Calculated properties

Task: estimate the r2SCAN result for Al solute occupying a host-atom site in the Σ5 (310)/[001] symmetric tilt GB of fcc Cu (GB area per Al atom 0.20 nm², pulled perpendicular to the GB at 0 K with Poisson contraction suppressed, GBs spaced 12 Å apart in a 40-site bicrystal of minimum transverse size 3.6 Å, strain referred to the length L_0 of the pure bicrystal).
Answer: distance between the Al-Cu neighbours that the load stretches most (at 0% strain) 2.91 Å and radius of the largest void, to the nearest nucleus (at 0% strain) 2.0 Å